Formula, Space group, Theory, Result
NaBaUCl6, P-31c, r²SCAN+U, nearest neighbours (U–Cl) 2.78 Å; nearest neighbours (Na–Cl) 2.80 Å; nearest neighbours (Ba–Cl) 3.09 Å
Zr2Ni2Zn3, C2/m, DFT (r2SCAN), nearest neighbours (Ni–Ni) 2.38 Å; nearest neighbours (Ni–Zn) 2.41 Å; nearest neighbours (Zr–Ni) 2.57 Å